{"formula": "Pd4Sn2BiSb", "sg": "F222", "xc": "PBEsol", "E_form [eV/atom]": -0.2}